Computed values

At the PBEsol level, a two-dimensional crystal of MoS2 shows an E_vac − EF of 5.72 eV.
At the r2SCAN level, a two-dimensional crystal of MgMnSSe (at the lattice parameters of MnFeSSe) (remark: doubtful) shows an E_vac − EF of 4.94 eV.
At the LDA level, a two-dimensional crystal of AsGaSe2Te (both in-plane lattice constants changed by +1.5%) (remark: doubtful) shows an E_vac − EF of 5.64 eV.
At the PBEsol level, a sheet of NbSSe (remark: doubtful) shows an E_vac − EF of 5.96 eV.
At the PW91 level, a two-dimensional crystal of Ge3S2Te3Se (remark: doubtful) shows an E_vac − EF of 5.08 eV.
At the HSE03 level, a two-dimensional crystal of NbCrSe4 (remark: doubtful: this k-mesh is coarse for a metal) shows an E_vac − EF of 5.64 eV.
According to PBEsol, a two-dimensional crystal of ZrSeTe has an E_vac − EF of 4.93 eV.
According to PBE, a sheet of FeSe (+1.5% biaxial strain in its plane) (remark: doubtful) has an E_vac − EF of 4.41 eV.
According to PBEsol, a two-dimensional crystal of WTaS2Se2 (both in-plane lattice constants changed by +0.5%) (remark: doubtful) has an E_vac − EF of 5.76 eV.
According to rSCAN, a two-dimensional crystal of YCl has an E_vac − EF of 4.58 eV.
At the r2SCAN level, a two-dimensional crystal of ordered NbS0.5Se1.5 (remark: doubtful) shows an E_vac − EF of 5.72 eV.
At the PBEsol level, a two-dimensional crystal of CuO shows an E_vac − EF of 5.03 eV.